First-principles data

r2SCAN gives BaInGe2 (Pnma) a mean Bader effective charge QB of Ba of 1.23 e, a mean Bader effective charge QB of In of 0.15 e and a mean Bader effective charge QB of Ge of -0.69 e. r2SCAN predicts that Sr2CuRhO5 (Cmc2_1) has a 11 component of the elastic stiffness tensor in Voigt notation of 237 GPa, a 12 component of the elastic stiffness tensor in Voigt notation of 71.5 GPa, a 13 component of the elastic stiffness tensor in Voigt notation of 86.5 GPa, a 22 component of the elastic stiffness tensor in Voigt notation of 128 GPa, a 23 component of the elastic stiffness tensor in Voigt notation of 61.9 GPa and a 33 component of the elastic stiffness tensor in Voigt notation of 141 GPa. r2SCAN predicts that Y2Fe2Si2C (C2/m) (remark: With all its spins parallel, the crystal lies 48 meV per spin above this order in r2SCAN, which is far less than in the model. So its spins don't follow the model, and none of these values can be relied on) has a site-averaged Fe spin moment (incl. induced contributions) of 1.38 μ_B. r²SCAN+U+rVV10 shifted to the HSE06 gap predicts that Cs2NaCrCl6 (Fm-3m) has an E_onset (direct absorption, α = 10/μm) of 4.41 eV, a direct absorption coefficient at 589 nm of 0.00 per μm and an ideal solar cell efficiency η (thickness L = 0.5 μm, direct absorption) of 0.0 %.